First-principles data

the C54 TiSi2(001) / 11.9 Cl atoms per nm² / C54 TiSi2(001) junction, listed from the bottom up, close-packed rows parallel, with a the shortest axis and c the longest by DFT (r2SCAN) (remark: an idealized interface; a lower structure may exist) → mean Bader charge of the interlayer's Cl atoms -0.65 e, nearest-neighbor Cl-Si distance (shortest) 2.83 Å, nearest-neighbor Cl-Ti distance (shortest) 2.37 Å
a-TiO2 with an OH site density of 4.1 sites/nm², reaction O-H* + MoO2Cl2 → O-MoO2Cl* + HCl at a full inhibitor layer of trimethoxy(propyl)silane (bound by Si(nPr)(OMe)3 + H* → SiC5H13O2* + CH4O; 2.0 per nm²), surface cell area 1.46 nm², p = 10 Pa by transition-state theory on r2SCAN+rVV10 (remark: not checked against measurements; from a constrained structure, not a true saddle; one patch of a glass that a learned potential made; the products lie above the transition state; with estimated vibrations) → log10 of the site-normalized net reaction rate in s⁻¹ at 250 °C, with competing channels neglected 4.1, log10 of the site-normalized net reaction rate in s⁻¹ at 400 °C, with competing channels neglected 3.8, log10 of the site-normalized net reaction rate in s⁻¹ at 550 °C, with competing channels neglected 3.2
near-interface V_N in a pseudomorphic Al0.25Ga0.75N/GaN(0001) heterostructure, 3.5-Å depth in Al0.25Ga0.75N relative to interface 1, where Al0.25Ga0.75N meets the (0001) Ga-face of GaN, 1 bonds to Al and 3 to Ga by DFT (r2SCAN) (remark: one site in one model; a metastable level in HSE06; the same calculation in HSE06 missed its lab check) → thermodynamic charge transition level ε(+3/+2) referenced to the GaN valence band maximum 0.14 eV
InGaZnO4 [No. 10], defect pair of a vacancy on the Ga sublattice and a substitutional Hf impurity at the In site, Ga and Zn ordered in rows, charge -1, spin 1/2, on the In site with 6 O at a mean 2.19 Å, about C1 symmetry, nucleus: Hf with 7 O at 1.97 to 2.41 Å, part of the defect, 4.5 Å from the atom with the most spin by DD-PBE0 on HSE06 geometries → spin density integrated over the atom's Voronoi cell 0.000 electrons
clean (100)-oriented TiN surface, reaction [C4H7O]* + Ru(PhEt)(Et-chd) → [C4H7O]Ru(PhEt)* + Et-chd (Ru(PhEt)(Et-chd) = (1-ethyl-1,4-cyclohexadiene)(ethylbenzene)ruthenium) at a full inhibitor layer of butanal (bound by butanal → C4H7O* + ½ H2; 5.6 per nm²), surface cell area 1.78 nm², p = 10 Pa by transition-state theory on optB88-vdW//r2SCAN+rVV10 (remark: not checked against measurements; from a constrained structure, not a true saddle; with estimated vibrations) → log10 of the reactive uptake coefficient at 250 °C -47.1
α-cristobalite SiO2(101) slab with 4.9 single Si–OH groups per square nanometer of surface, reaction O-AlMe(OiPr)* + NH2 → O-Al(OiPr)(CH2)* + NH3 (hydrogen abstraction by a radical; following O-H* + AlMe2(OiPr) → O-AlMe(OiPr)* + CH4; the grafted Al is bonded to one O and one OH of the surface), calculated in a cell of 1.63 square nanometers by HSE06-D3(BJ)//r2SCAN+rVV10 (remark: not checked against measurements; a lower path may exist; depends by tenths of an eV on whether the radical is hydrogen-bonded; depends on whether the radical takes a hydrogen bond) → activation energy Ea measured from the adsorbed state 0.28 eV, ETS relative to the separated reactants 0.19 eV, transition-state energy relative to the adsorbed products 1.22 eV, overall kinetic barrier (largest E_later − E_earlier over all pairs of states, counting desorption) 0.69 eV
(Mg, Sn) co-doped layered hexagonal AlN with 12.5% Mg and 12.5% Sn on the cation sites, layers held flat, unstressed, disorder represented by a single Al36Mg6Sn6N48 quasirandom cell by HSE06 on r2SCAN+rVV10 geometries (remark: not checked against measurements) → valence band top measured from that of the wurtzite phase, using anion alignment 0.42 eV, ΔEc relative to wurtzite (anion-aligned) 0.58 eV
bare W(110) surface, Mo(CO)6 adsorbed on a full inhibitor layer of benzaldehyde (bound by benzaldehyde → C7H5O* + ½ H2; 2.0 per nm²), surface cell area 1.48 nm², p = 10 Pa by transition-state theory on optB88-vdW//r2SCAN+rVV10 (remark: not checked against measurements; with estimated vibrations) → lg θeq for molecular adsorption at 250 °C, with no reactions considered -10.3
Si(100)-(2×1) with two Cl per dimer, one on each dimer atom, inhibitor layer of butanethiol (bound by BuSH + Cl* → C4H9S* + HCl), cell footprint 1.18 nm² by rev-vdW-DF2//r2SCAN+rVV10 (remark: r2SCAN+rVV10 missed its lab check on layers' densities and losses; this layer may not form) → mean reaction energy of the molecules added between 0 and 0.8 per nm² 0.07 eV, mean reaction energy of the molecules added between 0.8 and 1.7 per nm² 0.05 eV, mean reaction energy of the molecules added between 1.7 and 2.5 per nm² -0.05 eV, mean reaction energy of the molecules added between 2.5 and 3.4 per nm² 0.06 eV, mean reaction energy of the molecules added between 3.4 and 4.2 per nm² 0.06 eV, mean reaction energy of the molecules added between 4.2 and 5.1 per nm² 0.35 eV
amorphous Si3N4 film surface with NH2 and NH site densities of 4.3 and 4.3 nm⁻², respectively, reaction [C5H7O2]* + Mo(NtBu)2(NMe2)2 → NMe2* + [C5H7O2]Mo(NtBu)2(NMe2) (Mo(NtBu)2(NMe2)2 = bis(tert-butylimido)bis(dimethylamido)molybdenum) at a full inhibitor layer of acetylacetone (enol) (bound by Hacac + NH2* → C5H7O2* + NH3; 3.4 per nm²), surface cell area 1.16 nm², p = 10 Pa by transition-state theory on ωB97M-V//r2SCAN+rVV10 (remark: not checked against measurements; crowded by its periodic images; from a constrained structure, not a true saddle; its edge-sharing tetrahedra may be unusually reactive; one patch of a glass that a learned potential made; the slab has a lower form; with estimated vibrations) → Arrhenius activation energy at 250 °C, relative to the adsorbed state 5.46 eV, lg(k/s⁻¹) for the reaction starting from the adsorbed state, 250 °C -42.0
unsupported r-HfO2(111) film (R3, 5 cation layers), indexed on a 5.1 × 5.1 × 5.1 Å cell, with 4 H2O taken up on each face per 44 Å² cell, faces named by its polarization as cut by r2SCAN+rVV10 (remark: not checked against measurements; the film left that phase as it relaxed, and what it became depends on the search) → relaxation of the metal-layer spacing d_1,2 compared with the bulk crystal (first layer on the positive side of the polarization) 3.2 %, relaxation of the metal-layer spacing d_2,3 compared with the bulk crystal (first layer on the positive side of the polarization) 3.7 %, relaxation of the metal-layer spacing d_3,4 compared with the bulk crystal (first layer on the positive side of the polarization) 3.4 %, relaxation of the metal-layer spacing d_4,5 compared with the bulk crystal (first layer on the positive side of the polarization) 3.3 %
freestanding (001)-oriented ZrO2 thin film 6 cation layers thick, cut from the ferroelectric orthorhombic Pca2_1 phase, polar axis [001], 27 Å² surface cell with 1 × (N substituted for O on the P+ surface, H⁺ adsorbed on the P− surface) by r2SCAN on r2SCAN+rVV10 geometries (remark: not checked against measurements) → E_surf (mean of both faces, relative to the crystal and free NH3 and H2O at 0 K) 2.3 J/m2, energy measured from bulk monoclinic (P21/c) and reservoirs of free NH3 and H2O at 0 K 693.4 meV per cation, polymorph energy of the bulk from which the slab was cut, measured from the monoclinic (P21/c) bulk 50.0 meV per cation
non-crystalline In–Ga–Zn oxide with [In]:[Ga]:[Zn] = 1:3:2, O atom (bonded to 1 In and 2 Ga; 2.96 Å from the defect) at an O vacancy holding two H (charge +2; as one H on metal and a hydroxyl; the missing O was bonded to 1 In, 1 Ga and 2 Zn; nearest metals Ga at 1.7 Å, Zn at 2.1 Å, Zn at 2.3 Å, In at 2.8 Å and Ga at 3.5 Å) by LAK on r2SCAN geometries (remark: such values missed their lab check; a learned potential made the glass) → C_Q(¹⁷O) 5.11 MHz
H3O⁺-assisted cleavage of the Si–N bond by HF in water for the Si(NH2)3-N(CH3)2 cluster model of SiCN, with 3 extra water molecules treated explicitly, 1 mol L⁻¹ preassembled etchant, via an associative pathway by r2SCAN-D4/SMD//B3LYP-D4 (remark: this method missed its lab check; probably overstates the barrier, as another protonated group would leave first; ωB97M-V's Si-N barriers are far below those from measured etch rates) → Gibbs free energy of activation ΔG‡ at 25 °C for the greatest climb from the reactants or any previously reached minimum 47.7 kJ/mol, common logarithm of the transition-state theory (TST) rate per bond per second with 1 molar pre-associated etchant at 25 °C 4.4
bare Mo(110) surface, reaction C5H9O* → C4H9* + CO* at a full inhibitor layer of pivalic acid (bound by tBuCOOH → C5H9O* + O* + ½ H2; 2.6 per nm²), cell footprint 1.54 nm² by optB88-vdW//r2SCAN+rVV10 (remark: r2SCAN+rVV10 missed its lab check on layers' densities and losses; the products may lie far above their lowest places) → reaction energy to the adsorbed products 1.71 eV
BaZnPb [No. 194], r2SCAN lattice parameters and atomic positions by DFT (r2SCAN) → ρ₀λ product along a (constant mean free path approximation) 100 ×10⁻¹⁶ Ω m², ρ₀λ product along c (constant mean free path approximation) 252 ×10⁻¹⁶ Ω m², resistivity-mean free path product ρλ in the constant-λ approximation (from the orientationally averaged conductivity) 125 ×10⁻¹⁶ Ω m²